First-principles data

Calculations on C₁₀H₁₀Au₂Cl₂N₂Se₂ in P1̄ with rVV10 yield an atomic volume of 13.6 Å^3/atom. With PBEsol+DMFT, we obtain for Fe₂Ir₄Ni₃ in C2/m (remark: not the ground state) a largest long-lived d-shell local moment in the paramagnetic state of 1.819 μ_B and a largest instantaneous d-shell magnetic moment of 2.350 μ_B. With DFT (PBEsol), we obtain for BiGe₆As in R3m a ΔE_f of 0.24 eV per atom. Calculations on Ba₂SrCu₃As₃ in R32 with DFT (r2SCAN) yield a lattice parameter a of 7.412 Å, a unit-cell parameter c of 27.43 Å, a ρ_calc of 5.936 g cm⁻³, a mean NN distance of 2.746 Å, a minimum distance from As to its nearest neighbors of 2.442 Å and a first-shell As bond distance (max.) of 2.486 Å. Calculations on PrMo2Si2C in P4/mmm with DFT (PBEsol) (remark: 4f levels left out) yield a calculated bandgap energy of 0.00 eV. With PBEsol+SOC, we obtain for GdPd₃B in Pm3̄m an electronic DOS in a window of about ±0.2 eV centered on the Fermi energy of 0.778 states/eV per atom. Calculations on UBC in Cmcm with DFT (r2SCAN) yield an electronic DOS in a window of about ±0.2 eV centered on the Fermi energy of 1.109 states/eV per atom. Calculations on ordered Sn₀.₅Ge₀.₅GaP₂ in Fmm2 with rMS-RPBEl yield a ΔE_f of -0.04 eV per atom.